Task: estimate the LAK on r²SCAN geometries result for an O atom (bonded to 2 In and 1 Ga at 1.94 to 2.13 Å) in non-crystalline In–Ga–Zn oxide with [In]:[Ga]:[Zn] = 4:1:1 (defect-free, melt-quenched sample 5) (remark: such values missed their lab check; a learned potential made the glass).
Answer: ¹⁷O C_Q 5.45 MHz

Task: estimate the LAK on r²SCAN geometries result for an O atom (bonded to 2 In and 2 Ga; 2.82 Å from the defect) at interstitial H (charge -1; as a hydroxyl; nearest metals Ga at 2.6 Å, In at 2.6 Å, In at 2.6 Å, Ga at 3.1 Å and In at 3.2 Å) in amorphous In-Ga oxide (In:Ga = 1:1) (remark: such values missed their lab check; a learned potential made the glass; it may ionize in a larger cell; metals trap two of the electrons, and in HSE06 such forms are almost never as stable as charge +1; includes a lasting rearrangement of the glass).
Answer: ¹⁷O C_Q 1.98 MHz

Q: What does LAK on r²SCAN geometries give for an O atom (neighbours In at 2.08 Å (which has 5 O), In at 2.20 Å (6 O), In at 2.29 Å (5 O), In at 2.45 Å (6 O); 2.32 Å from the defect) at an O vacancy (charge +2; the missing O was bonded to 4 In; nearest metals In at 2.5 Å, In at 2.5 Å, In at 2.5 Å, In at 2.7 Å and In at 3.5 Å) in glassy In₂O₃ (remark: such values missed their lab check; a learned potential made the glass)?
A: The ¹⁷O C_Q is 3.66 MHz and the electric-field-gradient (EFG) asymmetry η is 0.30.

Q: What does LAK on r²SCAN geometries give for an O atom (bonded to 1 In and 2 Ga; 3.36 Å from the defect) at interstitial H (charge -1; as a hydroxyl; nearest metals Zn at 2.4 Å, Zn at 2.5 Å, In at 2.7 Å, In at 3.0 Å and Zn at 3.1 Å) in non-crystalline In–Ga–Zn oxide with [In]:[Ga]:[Zn] = 5:1:3 (remark: such values missed their lab check; a learned potential made the glass; it may ionize in a larger cell; metals trap two of the electrons, and in HSE06 such forms are almost never as stable as charge +1)?
A: The ¹⁷O C_Q is 4.14 MHz.

Q: What does HSE06 on r²SCAN geometries give for an O atom (bonded to 3 In; to 4 In without the defect; 3.08 Å from the defect) at interstitial H (charge -1; as H on metal; nearest metals In at 1.8 Å, In at 2.3 Å, In at 2.4 Å, In at 3.6 Å and In at 3.7 Å) in amorphous In-Zn oxide (In:Zn = 5:1) (remark: such values missed their lab check; a learned potential made the glass; usually not the lowest form at this charge; includes a lasting rearrangement of the glass)?
A: The ¹⁷O C_Q is 4.35 MHz.

Q: What does LAK on r²SCAN geometries give for an O atom (bonded to 3 Ga; 2.26 Å from the defect) at an O vacancy with one H 4.1 Å away (charge +1; as H on metal; the missing O was bonded to 3 Ga; the metals nearest to the vacant site are Ga at 2.2 Å, Ga at 2.6 Å, Ga at 2.9 Å, Ga at 3.1 Å and Ga at 3.1 Å) in In-Ga-O in the amorphous phase (In:Ga at. ratio 1:5) (remark: such values missed their lab check; a learned potential made the glass; the sign means little, as η is near 1)?
A: The ¹⁷O C_Q is 4.21 MHz.

Task: estimate the LAK on r²SCAN geometries result for an O atom (bonded to 1 Ga and 3 Zn at 1.81 to 2.36 Å) in amorphous In-Ga-Zn oxide (In:Ga:Zn = 1:3:6) (defect-free, quenched sample 5) (remark: such values missed their lab check; a learned potential made the glass).
Answer: ¹⁷O C_Q 3.89 MHz

Q: What does HSE06 on r²SCAN geometries give for an O atom (bonded to 1 In and 2 Ga; 3.14 Å from the defect) at an O vacancy (charge +2; the missing O was bonded to 1 In and 3 Ga; nearest metals Ga at 2.1 Å, Ga at 2.2 Å, Ga at 2.3 Å, In at 2.5 Å and Ga at 3.1 Å) in non-crystalline In–Ga–Zn oxide with [In]:[Ga]:[Zn] = 1:4:1 (remark: such values missed their lab check; a learned potential made the glass; includes a lasting rearrangement of the glass)?
A: The ¹⁷O C_Q is 5.44 MHz.

Q: What does HSE06 on r²SCAN geometries give for an O atom (bonded to 4 Zn; 2.62 Å from the defect) at interstitial H (charge -1; as a hydroxyl; nearest metals Zn at 2.4 Å, Zn at 2.5 Å, Zn at 2.5 Å, Zn at 2.5 Å and In at 3.1 Å) in In-Zn-O in the amorphous phase (In:Zn at. ratio 1:2) (remark: such values missed their lab check; a learned potential made the glass; it may ionize in a larger cell; metals trap two of the electrons, and in HSE06 such forms are almost never as stable as charge +1; includes a lasting rearrangement of the glass)?
A: The ¹⁷O C_Q is -3.22 MHz.

Q: What does HSE06 on r²SCAN geometries give for an O atom (bonded to 1 In and 3 Zn; 2.96 Å from the defect) (the higher in coupling of 2 such) at an O vacancy (charge +2; the missing O was bonded to 2 In and 2 Zn; nearest metals Zn at 2.3 Å, Zn at 2.4 Å, In at 2.4 Å, In at 2.7 Å and Zn at 2.9 Å) in amorphous In-Zn oxide (In:Zn = 1:5) (remark: such values missed their lab check; a learned potential made the glass; the sign means little, as η is near 1)?
A: The ¹⁷O C_Q is -1.42 MHz.

Task: estimate the r²SCAN result for an O atom (bonded to 1 In and 2 Ga; 3.45 Å from the defect) at an O vacancy (charge 0; the missing O was bonded to 3 In; nearest metals In at 1.4 Å, In at 2.1 Å, In at 2.2 Å, Ga at 3.1 Å and Zn at 3.3 Å) in non-crystalline In–Ga–Zn oxide with [In]:[Ga]:[Zn] = 2:3:1 (remark: such values missed their lab check; a learned potential made the glass).
Answer: ¹⁷O C_Q 4.15 MHz and electric-field-gradient (EFG) asymmetry η 0.89

Task: estimate the LAK on r²SCAN geometries result for an O atom (bonded to 3 In and 1 Zn; 3.35 Å from the defect) at an O vacancy (charge 0; the missing O was bonded to 2 In, 1 Ga and 1 Zn; nearest metals In at 1.7 Å, Ga at 1.8 Å, In at 2.7 Å, Zn at 2.7 Å and Ga at 3.6 Å) in amorphous In-Ga-Zn oxide (In:Ga:Zn = 3:1:2) (remark: such values missed their lab check; a learned potential made the glass).
Answer: ¹⁷O C_Q -1.99 MHz

Task: estimate the r²SCAN result for an O atom (bonded to 4 Zn; 3.45 Å from the defect) at an O vacancy with one H 3.7 Å away (charge -1; as H on metal; the missing O was bonded to 1 In and 2 Zn; the metals nearest to the vacant site are Zn at 1.7 Å, In at 1.8 Å, Zn at 1.8 Å, Zn at 3.0 Å and In at 3.4 Å) in In-Zn-O in the amorphous phase (In:Zn at. ratio 2:1) (remark: such values missed their lab check; a learned potential made the glass; it may ionize in a larger cell; metals trap two of the electrons, and in HSE06 such forms are almost never as stable as charge +1).
Answer: ¹⁷O C_Q 3.13 MHz and electric-field-gradient (EFG) asymmetry η 0.23

Task: estimate the LAK on r²SCAN geometries result for an O atom (bonded to 2 In and 2 Ga at 1.85 to 2.50 Å) in non-crystalline In–Ga–Zn oxide with [In]:[Ga]:[Zn] = 2:1:3 (defect-free, melt-quenched sample 6) (remark: such values missed their lab check; a learned potential made the glass; the sign means little, as η is near 1).
Answer: ¹⁷O C_Q -3.29 MHz

Task: estimate the r²SCAN result for an O atom (bonded to 3 In; 2.73 Å from the defect) at interstitial H (charge -1; as H on metal; nearest metals In at 1.8 Å, In at 1.9 Å, In at 3.1 Å, In at 3.3 Å and Ga at 3.4 Å) in non-crystalline In–Ga–Zn oxide with [In]:[Ga]:[Zn] = 3:1:1 (remark: such values missed their lab check; a learned potential made the glass; usually not the lowest form at this charge).
Answer: ¹⁷O C_Q 3.94 MHz and electric-field-gradient (EFG) asymmetry η 0.88

Q: What does HSE06 on r²SCAN geometries give for an O atom (bonded to 1 Ga and 3 Zn; 2.82 Å from the defect) (the higher in coupling of 2 such) at an O vacancy (charge 0; the missing O was bonded to 4 Zn; nearest metals Zn at 1.5 Å, Zn at 1.6 Å, Zn at 1.9 Å, Zn at 2.2 Å and Zn at 3.1 Å) in Ga-Zn-O in the amorphous phase (Ga:Zn at. ratio 1:2) (remark: such values missed their lab check; a learned potential made the glass)?
A: The ¹⁷O C_Q is 2.34 MHz.

Task: estimate the HSE06 on r²SCAN geometries result for an O atom (bonded to 1 Ga and 2 Zn; 3.53 Å from the defect) at an O vacancy (charge +2; the missing O was bonded to 1 In, 1 Ga and 1 Zn; nearest metals Ga at 1.9 Å, Zn at 2.1 Å, In at 3.0 Å, In at 3.1 Å and In at 3.4 Å) in non-crystalline In–Ga–Zn oxide with [In]:[Ga]:[Zn] = 1:2:1 (remark: such values missed their lab check; a learned potential made the glass; the structure isn't a minimum in HSE06; includes a lasting rearrangement of the glass).
Answer: ¹⁷O C_Q 5.59 MHz

Task: estimate the r²SCAN result for an O atom (bonded to 3 Ga; 3.33 Å from the defect) (the higher in coupling of 2 such) at an O vacancy (charge +2; the missing O was bonded to 3 Ga; nearest metals Ga at 1.7 Å, Ga at 2.0 Å, Ga at 2.8 Å, Ga at 3.3 Å and Ga at 3.3 Å) in glassy Ga₂O₃ (remark: such values missed their lab check; a learned potential made the glass; includes a lasting rearrangement of the glass).
Answer: ¹⁷O C_Q 6.73 MHz and electric-field-gradient (EFG) asymmetry η 0.43

Task: estimate the r²SCAN result for an O atom (bonded to 1 In and 3 Zn; 3.71 Å from the defect) at an O vacancy (charge 0; the missing O was bonded to 1 In and 2 Zn; nearest metals Zn at 1.7 Å, In at 1.8 Å, Zn at 2.3 Å, Zn at 3.4 Å and Zn at 3.5 Å) in In-Zn-O in the amorphous phase (In:Zn at. ratio 1:1) (remark: such values missed their lab check; a learned potential made the glass; the structure isn't a minimum in HSE06).
Answer: ¹⁷O C_Q 3.27 MHz and electric-field-gradient (EFG) asymmetry η 0.56

Task: estimate the r²SCAN result for an O atom (bonded to 2 Ga and 1 Zn; 3.33 Å from the defect) at interstitial H (charge +1; as a hydroxyl; nearest metals Ga at 2.3 Å, Ga at 2.6 Å, Ga at 2.7 Å, Ga at 3.1 Å and Ga at 3.3 Å) in amorphous Ga-Zn oxide (Ga:Zn = 2:1) (remark: such values missed their lab check; a learned potential made the glass; includes a lasting rearrangement of the glass).
Answer: ¹⁷O C_Q 5.97 MHz and electric-field-gradient (EFG) asymmetry η 0.38

Task: estimate the LAK on r²SCAN geometries result for an O atom (bonded to 2 In and 1 Zn; 3.79 Å from the defect) at an O vacancy holding two H (charge 0; as two H on metals; the missing O was bonded to 2 In, 1 Ga and 1 Zn; nearest metals In at 2.0 Å, Ga at 2.3 Å, Zn at 2.6 Å, In at 2.6 Å and Zn at 3.5 Å) in low-density a-InGaZnO₄ model with ρ = 4.75 g·cm⁻³ (remark: such values missed their lab check; a learned potential made the glass; includes a lasting rearrangement of the glass).
Answer: ¹⁷O C_Q 4.46 MHz

Q: What does LAK on r²SCAN geometries give for an O atom (bonded to 2 In and 1 Ga; 3.11 Å from the defect) at an O vacancy (charge +2; the missing O was bonded to 1 In and 2 Ga; nearest metals In at 2.2 Å, Ga at 2.4 Å, Ga at 3.2 Å, In at 3.7 Å and Ga at 3.8 Å) in non-crystalline In–Ga–Zn oxide with [In]:[Ga]:[Zn] = 3:2:1 (remark: such values missed their lab check; a learned potential made the glass)?
A: The ¹⁷O C_Q is 3.18 MHz.

Q: What does LAK on r²SCAN geometries give for an O atom (bonded to 2 In and 1 Ga; 3.58 Å from the defect) at an O vacancy (charge +2; the missing O was bonded to 3 In; nearest metals In at 2.3 Å, In at 2.6 Å, Ga at 2.9 Å, In at 3.3 Å and Ga at 3.4 Å) in In-Ga-O in the amorphous phase (In:Ga at. ratio 2:1) (remark: such values missed their lab check; a learned potential made the glass)?
A: The ¹⁷O C_Q is 4.66 MHz.

Task: estimate the r²SCAN result for an O atom (bonded to 1 Ga and 2 Zn; 3.76 Å from the defect) at an O vacancy holding one H (charge +1; as H on metal; the missing O was bonded to 1 Ga and 3 Zn; nearest metals Zn at 1.9 Å, Ga at 2.0 Å, Zn at 2.0 Å, Zn at 2.4 Å and Zn at 3.1 Å) in Ga-Zn-O in the amorphous phase (Ga:Zn at. ratio 1:5) (remark: such values missed their lab check; a learned potential made the glass).
Answer: ¹⁷O C_Q 5.26 MHz and electric-field-gradient (EFG) asymmetry η 0.39